formula & case & method & remark & BE(Ir 4f7/2) relative to the Fermi edge with single-line experimental calibration [eV] & Ir 4f7/2 chemical shift referenced to the substrate's own Ir 4f7/2 line [eV] \\
\hline
Ir(111) surface with a 1/4 ML (2×2) oxygen overlayer in fcc hollow sites & surface Ir atom (bonded to O and 9 Ir, and to Hf of the adsorbate; 1.3 Å below the adsorbate-free surface's top heavy atom) beside intact adsorbed Hf(NMe2)4, coverage 0.98 per nm² & PBEsol ΔSCF on r2SCAN+rVV10 geometries & its lab check passed, but had no case like this & 60.70 & -0.11 \\